crystal  symmetry  system  method  ionization potential [eV]
yttrium borate (100) surface  No. 63  O-terminated, with B beneath, from the bulk band edges  DFT-r2SCAN  6.48
Ag2BaS2 (10-12) surface  No. 164  S-terminated, with Ag beneath, from the bulk band edges  DFT-HSE06  5.08